Fe8 Pt1 Ti3 (P3m1, trigonal) by DFT (r2SCAN) (remark: doubtful) -> length of lattice vector a 4.823 Å, c-axis lattice parameter 7.833 Å
CrB-type NiB, sulfur-for-boron substitution, substitution level 1/12 by DFT (r2SCAN) -> length of lattice vector a 3.031 Å, lattice parameter b 7.343 Å, c-axis lattice parameter 2.987 Å, average distance from the dopant site to its 2 nearest neighbors 1.921 Å, volume change per atom 5.252 %
Mn2 Na3 O6 Sb1 (C2/m, monoclinic), lead-for-manganese substitution, substitution level 1/6 by hybrid DFT (HSE06) -> length of lattice vector a 5.611 Å, lattice parameter b 9.654 Å, c-axis lattice parameter 5.768 Å, average distance from the dopant site to its 6 nearest neighbors 2.435 Å, volume change per atom 4.615 %
Ba1 F6 V2 (P3̄1m, trigonal) by hybrid DFT (HSE06) (remark: not the ground state) -> length of lattice vector a 5.547 Å, c-axis lattice parameter 5.531 Å, density ρ 3.980 g/cm^3, ⟨dNN⟩ 2.149 Å, shortest interatomic distance 2.091 Å
Al4 Nb1 Ru1 Ti2 (Pmmm, orthorhombic), tantalum-for-niobium substitution, substitution level 1/4 by DFT (r2SCAN) -> length of lattice vector a 3.943 Å, lattice parameter b 3.973 Å, c-axis lattice parameter 7.901 Å, average distance from the dopant site to its 12 nearest neighbors 2.851 Å, volume change per atom -0.084 %
Hf4InSn (P4/mcc), Nb substituting for Hf, 1 in 16 by DFT (r2SCAN) -> length of lattice vector a 6.898 Å, c-axis lattice parameter 5.545 Å, average distance from the dopant site to its 5 nearest neighbors 2.898 Å, volume change per atom -0.875 %
Au1 Cu1 Ni2 (P4mm, tetragonal) by DFT (PBEsol) -> length of lattice vector a 2.710 Å, c-axis lattice parameter 6.719 Å, density ρ 12.71 g/cm^3, ⟨dNN⟩ 2.476 Å, shortest interatomic distance 2.385 Å
Ge1 S1 Se3 Sn1 (P3m1, trigonal), antimony-for-germanium substitution (next to 6 Se), substitution level 1/6 by r2SCAN+D3(BJ) -> length of lattice vector a 3.691 Å, c-axis lattice parameter 24.55 Å, average distance from the dopant site to its 6 nearest neighbors 2.731 Å, volume change per atom 1.745 %